Simulation summary

When Zr5Rh4Co in P4/mmm is calculated with rMS-RPBEl, the density of electronic states g(E) within roughly 0.2 eV on either side of the Fermi level is 0.967 states/eV per atom. We ran rev-vdW-DF2 on UCu<sub>2</sub>Sn<sub>2</sub> in P4/nmm, #129 and found that its density of electronic states g(E) within roughly 0.2 eV on either side of the Fermi level is 1.588 states/eV per atom, its spin polarisation of the electronic states near the Fermi level is 74.68 % and its maximum local spin moment is 2.416 Bohr magnetons. We ran HSEsol on TaNb2MoC4 in Cm (+3.6% shear strain between [100] and [010]) and found that its density of electronic states g(E) within roughly 0.2 eV on either side of the Fermi level is 0.193 states/eV per atom, its E<sub>strained</sub> − E<sub>unstrained</sub> is 12.67 meV per atom and its shear stress τ is 10.47 GPa. We ran PBEsol on Ti<sub>6</sub>MnCo in I4/mmm, #139 and found that its density of electronic states g(E) within roughly 0.2 eV on either side of the Fermi level is 1.188 states/eV per atom.